Calculated properties

| Formula | Space group | Case | Functional | Result |
|---|---|---|---|---|
| Cu4TiS4 | I-42m, #121 | -1.5% biaxial strain in the (001) plane | PBEsol | directionally averaged hole effective mass (harmonic mean) 1.326 mₑ; energy relative to the unstrained structure 3.324 meV per atom; avg. in-plane stress (+ = tension) -2.029 GPa |
| CdZn2S2Se | P3m1, #156 | -2.4% biaxial strain in the (0001) plane | PBE+D3(BJ) | directionally averaged hole effective mass (harmonic mean) 0.343 mₑ |